DFT results

formula & system & method & remark & total manganese spin population [electrons] & total silicon spin population [electrons] \\
\hline
Si & Mn$_{\mathrm{Si}}$, charge state 0, total spin 3/2, approximate point group C3v & DD-PBE0 on HSE06 geometries & may be spin-contaminated & 3.80 & -0.80 \\